DFT results

| compound | space group | theory | electronic band gap at the PBE0 level [eV] |
|---|---|---|---|
| tetragonal CsMgTaO4 (cesium magnesium tantalum oxide) | I-4 | PBE0 | 6.45 |